DFT results

La2TeO6 (P212121)
functional: r2SCAN
bulk modulus: 116 GPa

Ag2HgSnSeS3 (Cm)
functional: r2SCAN+rVV10
bulk modulus: 51 GPa